DFT results

Ba2CuZnSn2 in P-6m2, #187 by DFT (PBEsol) => elastic constant C33 57.77 GPa, elastic constant C44 24.01 GPa, Drude plasma energy (mean over directions) 3.021 eV, Drude plasma energy (in the basal plane) 3.687 eV, resistivity times mean free path, ρλ (mean over directions) 34.26 10⁻¹⁶ Ω m², resistivity times mean free path, ρλ (in the basal plane) 23.08 10⁻¹⁶ Ω m²
Sr3Ga3Ge2SbO14 in P321, #150 by DFT (PBEsol) => elastic constant C33 196.9 GPa, elastic constant C44 47.09 GPa, Poisson's ratio (Hill average) 0.318, longitudinal speed of sound in a polycrystal 5.545 km/s, transverse speed of sound in a polycrystal 2.864 km/s, elastic Debye temperature 401.1 K
Pb2In2STe4 in P-3m1, #164 by DFT-LDA => elastic constant C33 41.12 GPa, elastic constant C44 9.38 GPa, Poisson's ratio (Hill average) 0.342
LiCuInAlTe4 in I-4 by HSE12 => elastic constant C33 57.29 GPa, elastic constant C44 23.28 GPa, highest zone-centre vibration of the computed cell 353.4 cm⁻¹, energy of mixing from Cu2InAlTe4 and Li2InAlTe4 in the I-4 structure 7.751 meV/atom, Poisson's ratio (Hill average) 0.296, longitudinal speed of sound in a polycrystal 3.527 km/s
IrPt3 in P4/mmm, #123 by DFT (PBEsol) => elastic constant C33 403.9 GPa, elastic constant C44 118.0 GPa, Poisson's ratio (Hill average) 0.359, longitudinal speed of sound in a polycrystal 4.489 km/s, transverse speed of sound in a polycrystal 2.108 km/s, elastic Debye temperature 287.8 K
HfZrB4 in P6/mmm by DFT (PBEsol) => elastic constant C33 463.5 GPa, elastic constant C44 270.4 GPa, Drude plasma energy (mean over directions) 4.513 eV, Drude plasma energy (in the basal plane) 4.657 eV, Drude plasma energy (along c) 4.210 eV, resistivity times mean free path, ρλ (mean over directions) 22.66 10⁻¹⁶ Ω m²
NbNi2Si2 in I4/mmm, #139 by DFT (PBEsol) => elastic constant C33 333.1 GPa, elastic constant C44 91.04 GPa, Poisson's ratio (Hill average) 0.317, longitudinal speed of sound in a polycrystal 6.824 km/s, transverse speed of sound in a polycrystal 3.532 km/s, elastic Debye temperature 505.1 K
InGaBi2 in P3m1 by DFT (PBEsol) => elastic constant C33 75.03 GPa, elastic constant C44 14.37 GPa, Poisson's ratio (Hill average) 0.310, longitudinal speed of sound in a polycrystal 2.900 km/s, transverse speed of sound in a polycrystal 1.522 km/s, elastic Debye temperature 155.3 K
RbNaMg2P2 in P4mm, #99 by BEEF-vdW => elastic constant C33 32.75 GPa, elastic constant C44 7.50 GPa, Poisson's ratio (Hill average) 0.266, longitudinal speed of sound in a polycrystal 4.442 km/s, transverse speed of sound in a polycrystal 2.508 km/s, elastic Debye temperature 281.2 K
Ti3C2N in I4/mmm, #139 by DFT (PBEsol) => elastic constant C33 588.0 GPa, elastic constant C44 197.8 GPa, Poisson's ratio (Hill average) 0.203, longitudinal speed of sound in a polycrystal 10.34 km/s, transverse speed of sound in a polycrystal 6.316 km/s, elastic Debye temperature 973.9 K
Ta2IrAl3 in P63/mmc, #194 by HSE06 hybrid DFT => elastic constant C33 383.0 GPa, elastic constant C44 130.3 GPa, Poisson's ratio (Hill average) 0.254, longitudinal speed of sound in a polycrystal 5.593 km/s, transverse speed of sound in a polycrystal 3.210 km/s, elastic Debye temperature 428.5 K
Ti3Se2Te4 in P-3m1, #164 by r²SCAN+D3(BJ) => elastic constant C33 37.66 GPa, elastic constant C44 16.21 GPa, Poisson's ratio (Hill average) 0.222